First-principles data

## IGZO (P2/m), point defect W$_\text{In}$, row-ordered Ga/Zn, charge state +3, at the In site coordinated by 6 O (2.15–2.21 Å)
r²SCAN results
atoms-in-molecules (AIM) charge of one zinc atom 3.6 Å from the defect's center: 1.34 e

## wurtzite zinc(II) oxide, point defect Sb$_\text{Zn}$, q = +3
r²SCAN results
atoms-in-molecules (AIM) charge of one zinc atom 5.4 Å from the defect's center: 1.23 e